Crystal, Space group, Case, Functional, Result
Ba2CaO6W, I4/m, -, DFT-r2SCAN, electron eff. mass (ab plane) 1.0 m_0; electron m* (∥ c) 0.71 m_0
AgTeF5, C2/c, -, DFT-r2SCAN, Vzz(Ag) 6.30 ×10²¹ V/m²; electric field gradient asymmetry η at the silver nucleus 0.91; Vzz(Te) 17.4 ×10²¹ V/m²; electric field gradient asymmetry η at the tellurium nucleus 0.05
CuPd5Y6, Cmmm, -, DFT-r2SCAN, computed band-gap energy 0.00 eV
Be2Gd2GeO7, P-421m, -, r²SCAN shifted to the HSE06 gap, photon energy at which the direct absorption coefficient reaches 1 μm⁻¹ 6.41 eV; computed optical absorption onset relative to Eg 0.09 eV; photon energy at which the direct absorption coefficient reaches 10 μm⁻¹ 6.54 eV; α at 589 nm (direct transitions only) 0.00 per μm; η_max of an ideal 0.5 μm thick solar cell (direct transitions only) 0.0 %
Br6PbRb2Tl2, C2/m, -, DFT-HSE06, computed band-gap energy 3.68 eV
Al3GeLa2, R-3m, -, DFT-r2SCAN, lanthanum 5d occupation number per atom 2.3; band center ε_5d − EF of occupied La states -2.33 eV; lanthanum 4f occupation number per atom 0.2; band center ε_4f − EF of occupied La states -1.49 eV; aluminum 3p occupation number per atom 2.0; band center ε_3p − EF of occupied Al states -3.07 eV
Ba4LuO8Sb, Cmmm, -, r²SCAN shifted to the HSE06 gap, long-wavelength refractive index 1.92; high-frequency relative permittivity 3.68; 589 nm refractive index 1.95; birefringence in the long-wavelength limit 0.028; birefringence Δn at 589 nm 0.029; constringence 42
Ca6PtRh2, Immm, -, DFT-r2SCAN, "plasma frequency ωp 2.39 eV; root-mean-square Fermi velocity 3.17 ×10⁵ m/s; ρλ 29.5 ×10⁻¹⁶ Ω m²; ħω_p,min 2.37 eV; maximum plasma frequency 2.41 eV; best-axis ρλ 29.0 ×10⁻¹⁶ Ω m²"
FeN4Nb2Sr, Cmcm, -, DFT-r2SCAN, atomic volume 11.9 Å³ per atom
Fe3Ga4Zr2, Fmmm, -, DFT-r2SCAN, mean Zr Bader volume 14.8 Å3; mean Fe Bader volume 13.8 Å3; mean Ga Bader volume 16.6 Å3
NpO6TlV, C2, -, r²SCAN+U, Vzz(Tl) -7.02 ×10²¹ V/m²; electric field gradient asymmetry η at the thallium nucleus 0.03; Vzz(V) 5.73 ×10²¹ V/m²; electric field gradient asymmetry η at the vanadium nucleus 0.51; size of the V NMR quadrupolar coupling CQ 7.21 MHz; highest zero-field quadrupole resonance frequency of the V nuclei 1.50 MHz
F8MoNaSn2, P-1, -, r²SCAN+U, magnetization M 0.25 μB/atom
MnZnZr2, P4/mmm, -, DFT-r2SCAN, mean Zr Bader volume 17.0 Å3; mean Mn Bader volume 20.6 Å3; mean Zn Bader volume 20.2 Å3
AgIn3Zn, P21/m, -, DFT-r2SCAN, real part ε1 of the complex permittivity for 633 nm light -33; imaginary part of the dielectric constant at a wavelength of 633 nm 20
Ce2CuMnS5, Cmc21, -, DFT-r2SCAN, g(EF) 0.91 per eV per atom
La2PdTe3, Pnma, -, r²SCAN with spin–orbit coupling, valence-band spin splitting Δv 0.00 meV; VB spin-splitting coefficient α 0.00 eV Å; CB spin splitting 0.00 meV; conduction-band spin-splitting coefficient α 0.00 eV Å
Sr2Fe2Ge2C, C2/m, -, DFT-HSE06, computed band-gap energy 0.00 eV
Br6CrLiRb2, P-3m1, -, r²SCAN+U+rVV10, nearest-neighbour bond length d(Cr–Br) 2.52 Å; nearest-neighbour bond length d(Li–Br) 2.65 Å; nearest-neighbour bond length d(Rb–Br) 3.65 Å
C3Ca2Fe2, C2/m, Fe-57 Moessbauer spectrometry, DFT-r2SCAN, Fe IS vs. α-Fe -0.34 mm/s; electric quadrupole splitting at the iron nucleus -0.59 mm/s; Vzz(Fe) -3.36 ×10²¹ V/m²; electric field gradient asymmetry η at the iron nucleus 0.55
Ni3Pt, P4/mmm, -, DFT-r2SCAN, 11 component of the elastic stiffness tensor in Voigt notation 339 GPa; 12 component of the elastic stiffness tensor in Voigt notation 172 GPa; 13 component of the elastic stiffness tensor in Voigt notation 186 GPa; 33 component of the elastic stiffness tensor in Voigt notation 259 GPa; 44 component of the elastic stiffness tensor in Voigt notation 140 GPa; 66 component of the elastic stiffness tensor in Voigt notation 85.5 GPa
CrHf6In2, P-62m, -, DFT-r2SCAN, mean Hf Bader volume 19.1 Å3; mean Cr Bader volume 21.2 Å3; mean In Bader volume 28.1 Å3
Ir3AuZn4, I4/mmm, -, DFT-r2SCAN, real part ε1 of the complex permittivity for 633 nm light -4.1; imaginary part of the dielectric constant at a wavelength of 633 nm 19
CaMgF4, P4/nbm, -, DFT-r2SCAN, average Bader charge of Ca 1.70 e; average Bader charge of Mg 1.80 e; average Bader charge of F -0.87 e
MgNZr2, R3m, -, DFT-r2SCAN, atomic volume 18.2 Å³ per atom